ordered In₀.₂₅Ga₀.₇₅Se₀.₇₅S₀.₂₅ [P3m1] / r²SCAN+rVV10 (remark: without LO-TO splitting) / highest zone-center phonon frequency 323 cm-1
stannous oxide, atomically thin sheet, uniaxial Δa/a_0 = -1%, with a the shortest lattice vector / r²SCAN / mean distance to the nearest neighbour 2.220 Å / height between the outermost atoms 2.354 Å / shortest distance from Sn to its first shell of neighbours 2.220 Å / longest distance from Sn to its first shell of neighbours 2.231 Å / transverse strain in the plane 0.986 %